According to r2SCAN+rVV10, potassium platinum germanide (KPt$_{4}$Ge$_{2}$) (P4$_{2}$/mnm, #136) has a formation energy of -0.4 eV per atom.
At the r2SCAN+rVV10 level, Cd5Te4S (I-4) shows a formation energy of -0.6 eV per atom.
At the r2SCAN+rVV10 level, cesium indium telluride (CsInTe) (Pnma, #62) shows a formation energy of -0.8 eV per atom.
At the r2SCAN+D4 level, Ge$_{3}$TeSe$_{2}$ (P3m1, #156) shows a formation energy of -0.1 eV per atom.
At the r2SCANh level, silver iridium sulfide (AgIrS$_{2}$) (R-3m, #166) shows a formation energy of -0.5 eV per atom.
At the r2SCAN meta-GGA level, bismuth copper sulfide (Bi$_{5}$CuS$_{8}$) (C2, #5) shows a formation energy of -0.4 eV per atom.
According to r2SCAN meta-GGA, magnesium tantalum nitride (MgTa$_{2}$N$_{3}$) (P6$_{3}$/mcm, #193) has a formation energy of -1.4 eV per atom.
According to r2SCAN meta-GGA, AuRuTe4 (P2/m) (no spin) has a formation energy of -0.2 eV per atom.
At the r2SCAN+rVV10 level, La$_{5}$Sb$_{4}$I (Immm, #71) shows a formation energy of -1.5 eV per atom.
At the r2SCAN+U level, Na32Mn7O28(CO4) (P1) shows a formation energy of -1.7 eV per atom.
According to r2SCAN+rVV10, Na2Mg3I8 (R-3m) has a formation energy of -1.3 eV per atom.
According to r2SCAN meta-GGA, aluminum tin oxide (Al$_{2}$Sn$_{2}$O$_{7}$) (C2/c, #15) has a formation energy of -2.4 eV per atom.